First-principles data

Crystal, Symmetry, System, Functional, Remark, Result
amorphous InGaZnO₄ generated with a cooling rate of 270 K/ps, -, "In atom (neighbours O at 2.07, 2.07, 2.07, 2.18 and 2.25 Å; nearest metal Ga at 2.96 Å; 6.23 Å from the defect) at an O vacancy holding one H (charge 0; as H on metal; the missing O was bonded to 2 In and 2 Zn; nearest metals Zn at 1.7 Å, Zn at 1.7 Å, In at 2.7 Å, Ga at 3.0 Å and In at 3.2 Å)", DFT (r2SCAN), not checked against measurements; a learned potential made the glass; the structure isn't a minimum in HSE06; it may ionize in a larger cell; this method's Ga and In couplings were 30 to 70% too small in two measured radicals; the isotropic part lacks core polarization; this form is never the stable one in HSE06, isotropic ¹¹⁵In hyperfine coupling 88.4 MHz; principal ¹¹⁵In hyperfine value (smallest in size) 86.1 MHz; principal ¹¹⁵In hyperfine value (middle in size) 86.6 MHz; principal ¹¹⁵In hyperfine value (largest in size) 92.6 MHz
"GaN(0001), with OH on three in four of the top Ga atoms and H2O on the rest", -, "reaction O-H* + Hf(NMe2)4 → O-Hf(NMe2)3* + HNMe2 (first ligand exchange), surface cell area 1.05 nm²", r2SCAN+rVV10, not checked against measurements; the polar slab has an unscreened field, adsorption energy before reaction (negative if bound) -1.17 eV
beta-silicon nitride, -, "Au(Si) defect, lowest-energy configuration for each charge state", DFT (r2SCAN), not checked against measurements, transition level above valence band (-2/-3) 2.72 eV; pressure coefficient of the transition level's height above the valence band (-2/-3) -6 meV/GPa; pressure coefficient of the transition level's depth below the conduction band (-2/-3) 21 meV/GPa
CCH₂CH₂C adsorbed on Ir(111) with an O precoverage of 5.8 nm⁻², -, 1.03 nm² surface supercell, r2SCAN+rVV10//rev-vdW-DF2, the same calculation in rev-vdW-DF2 missed its lab check on clean surfaces, formation energy (against CH4(g) and H2(g)) 3.73 eV; change in adsorption energy from the clean surface (positive if weaker) 0.81 eV
Ge-substituted ZrO₂ with the tetragonal P42/nmc structure and an Ge cation fraction of 6.25%, -, "coherent with the (001) plane of the polar phase at -3% biaxial strain, in its own most stable orientation, one SQS supercell (Zr₃₀Ge₂O₆₄)", r2SCAN+rVV10, -, mean Born effective charge of Ge 4.00 e; mean Born effective charge of Zr 5.40 e; mean Born effective charge of O -2.66 e
alpha-quartz silica, -, "(Oᵢ–Hᵢ) defect complex, total spin moment of 1 μB in the 0 charge state and 0 μB in the -1 charge state, with a metastable structure in the 0 charge state", DD-r2SCAN, "other motions may carry the capture; one vibration describes it poorly; such barriers missed their lab check, and real ones can be far lower", Marcus capture barrier (electron capture at charge 0) 0.90 eV
scission of SiH₂F₂* into SiH₂F* and F* on the (011) face of IrSi terminated by Si (axes b < a < c), -, -, harmonic transition-state theory on optB88-vdW//rev-vdW-DF2, "the same calculation in rev-vdW-DF2 missed its lab check on barriers; the path may rise further; only an estimate, as no saddle converged", "log10 of the forward rate constant in s⁻¹ (200 °C) 5.4; log10 of the forward rate constant in s⁻¹ (300 °C) 6.5; log10 of the forward rate constant in s⁻¹ (400 °C) 7.2; log10 of the backward rate constant in s⁻¹ (300 °C, per site at unit coverages) -4.0; log10 of the reaction probability per collision from the gas (300 °C) -6.0"
dimerized (100) surface of Si₀.₅Ge₀.₅ with (2×1) periodicity and one hydrogen atom adsorbed on each dimer atom, -, "surface Si atom (bonded to 3 Ge, and to C of the adsorbate; level with the adsorbate-free surface's top heavy atom) beside reacted CH2 (turned into CH3 (with H from the slab, on Si)), coverage 0.82 × 10¹⁴ cm⁻²", HSE06 ΔSCF on r2SCAN+rVV10 geometries, one random arrangement of the alloy; other products may be lower, "core-level Si 2p3/2 binding energy (from the vacuum level of the adsorbate-free surface, calibrated to one measured line) 104.24 eV; core-level Si 2p3/2 binding-energy shift (relative to the substrate's own line) 0.24 eV"
"CoSi₂(111) (bare, Si-Co-Si termination)", -, "O atom (bonded to C, and to Si of the surface) of intact adsorbed acetone, coverage 0.91 × 10¹⁴ cm⁻²", PBEsol ΔSCF on r2SCAN+rVV10 geometries, not checked against measurements; a bond of the surface opens, "core-level O 1s binding-energy shift (relative to O bonded to C in gaseous acetone, after adding the adsorbate-free surface's work function) -1.87 eV"
"aqueous conversion of [In(NH2OH)3(H2O)3]³⁺ (octahedral, singlet, ligand bound by 3 O on N, protonated at amine N ×3) to [In(NH2OH)3(H2O)4]³⁺ (pentagonal bipyramidal, singlet, ligand bound by 3 O on N, protonated at amine N ×3)", -, "balanced by liquid water; ligand, in any protonation state: hydroxylamine", PBE0-D3(BJ)/SMD//B3LYP-D4 with no outer waters, not checked against measurements, standard Gibbs energy change at 25 °C 20.0 kJ/mol
3C-SiC, F-43m, "Te on C's site, charge +1, 1 unpaired electron, no free-carrier scattering", PBEsol (partly with r2SCAN force constants) + T-matrix and Boltzmann transport, the same calculation in r2SCAN missed its lab check on dopants that give free carriers; the defect's scattering is probably a little low; leaves out scattering by the defect's spin or reorientation; may not be converged in the phonon mesh, threshold defect concentration (lowering the lattice thermal conductivity at 300 K by 10%) 1.5e+18 cm⁻³; threshold defect concentration (lowering the lattice thermal conductivity at 300 K by 50%) 3.9e+19 cm⁻³
amorphous oxide with a metal composition of In:Ga:Zn = 1:2:1, -, "O atom (bonded to 2 Ga and 1 Zn; 3.39 Å from the defect) at an O vacancy (charge +2; the missing O was bonded to 3 Ga; nearest metals Ga at 2.5 Å, Ga at 2.7 Å, Ga at 3.3 Å, Zn at 3.3 Å and Zn at 3.4 Å)", DFT (r2SCAN), such values missed their lab check; a learned potential made the glass; includes a lasting rearrangement of the glass, quadrupole coupling C_Q of ¹⁷O 4.67 MHz; field-gradient asymmetry η 0.56
hexagonal HfB₂ (hafnium diboride), P6/mmm, "Cu diffusion via vacancies, occupying the Hf lattice site, associated with a missing Hf atom", optB86b-vdW on r2SCAN geometries, the same calculation in r2SCAN missed its lab check; may not be converged with the cell's size; an upper bound, activation energy of diffusion at a fixed vacancy concentration 4.59 eV
HfO2, Pca21, "interstitial O, charge +1, spin 1/2, about C1 symmetry, nucleus: O with 1 O at 1.32 Å and 3 Hf at 2.15 to 2.85 Å, part of the defect, 1.32 Å from the atom with the most spin", r2SCAN on HSE06 geometries, this charge is never the stable one; the electron may be partly the host's own, quadrupole coupling eQVzz/h of ¹⁷O -14.6 MHz; net spin on the atom (in its Voronoi cell) 0.314 electrons
CN adlayer on Al-terminated Al₃Ti(110), -, 1.4 nm² surface supercell, r2SCAN+rVV10//rev-vdW-DF2, not checked against measurements, "mean formation energy per adsorbate (0.7 per nm², against CH4(g), NH3(g) and H2(g)) 2.39 eV"
unsupported 6-cation-layer ZrO₂ (110) slab cleaved from the tetragonal P42/nmc phase, -, "indexed using lattice parameters 3.6, 3.6 and 5.2 Å, applied biaxial strain of +1.5%, nothing adsorbed, symmetry-restricted geometry", r2SCAN+rVV10, not checked against measurements; keeps its phase only while its symmetry is held, surface stress along the cell's 5.16 Å edge (positive if tensile) 3.67 N/m; surface stress perpendicular to the cell's 5.16 Å edge (positive if tensile) 6.54 N/m; magnitude of the shear surface stress along the cell's 5.16 Å edge 0.01 N/m